First-principles data

BaAsCl (Pnma, No. 62) by PBE => magnetization M 0.00 μB/atom
CsSmMnSe3 (Cmcm, No. 63) by PBE (remark: 4f moments left out) => magnetization M 0.00 μB/atom
GaAl4As5 (P2_1, No. 4) by r2SCAN+rVV10 => magnetization M 0.00 μB/atom
DyNiSn (Pnma, No. 62) by r2SCAN (remark: 4f moments left out) => magnetization M 0.00 μB/atom
CrV2O7 (C2/m) by r2SCAN (remark: the magnetic order is undecided) => magnetization M 0.20 μB/atom
CdPdCl6 (R3, No. 146) by r2SCAN => magnetization M 0.00 μB/atom
CaTiIrO6 (P2_1, No. 4) by r2SCAN+rVV10 => magnetization M 0.00 μB/atom
Ni3BeSi4 (R3m, No. 160) by r2SCAN => magnetization M 0.00 μB/atom
NiRhAs (P4/nmm, No. 129) by PBE => magnetization M 0.00 μB/atom
CuGaBr4 (I-4, No. 82) by PBE => magnetization M 0.00 μB/atom
Cd3In (Pm-3m) by r2SCAN => magnetization M 0.00 μB/atom
Ga2ZrS4 (P3m1) by r2SCAN+rVV10 => magnetization M 0.00 μB/atom
CrN2 (P63/mmc) by PBE => magnetization M 0.00 μB/atom
YBiSe3 (P2_1/m, No. 11) by PBE => magnetization M 0.00 μB/atom
Fe(CN)2 (P-31m) by r2SCAN => magnetization M 0.00 μB/atom
Pt2B (P63/mmc) by r2SCAN => magnetization M 0.00 μB/atom
LiClO3 (P1) by r2SCAN => magnetization M 0.00 μB/atom
Fe3AlO6 (R3m, No. 160) by r2SCAN => magnetization M 0.50 μB/atom
Li2AuB2 (P-6m2, No. 187) by r2SCAN => magnetization M 0.00 μB/atom
LiBaInP2 (I-4m2, No. 119) by HSEsol => magnetization M 0.00 μB/atom
CoNiBe2 (F-43m, No. 216) by r2SCAN => magnetization M 0.00 μB/atom
Cs4FeSbCl12 (P4/mmm, No. 123) by r2SCAN+U+rVV10 => magnetization M 0.00 μB/atom
Pa2C2Te (I4/mmm, No. 139) by PBE => magnetization M 0.00 μB/atom
Sr2CeO4 (Pbam) by r2SCAN+U => magnetization M 0.00 μB/atom